compound & symmetry & functional & magnitude of the spin contribution to the iron magnetic moment in the presence of SOC [μB] \\
\hline
TaFeO4 & Pnc2 & r2SCAN+U & 4.00 \\